amorphous InGaZnO4 of low density (5.24 g/cm³), H atom (of a hydroxyl; nearest O at 0.969 and 2.64 Å; its O has Zn at 1.95 Å (which has 4 O), Zn at 2.07 Å (4 O), In at 2.35 Å (6 O)) at interstitial H (charge +1; as a hydroxyl; nearest metals Zn at 2.4 Å, Zn at 2.5 Å, In at 2.7 Å, Ga at 3.5 Å and In at 3.6 Å) by r2SCAN (remark: such values missed their lab check, which had only other elements; a learned potential made the glass) => nuclear quadrupole coupling constant C_Q of ²H 0.295 MHz, quadrupolar asymmetry parameter ηQ 0.02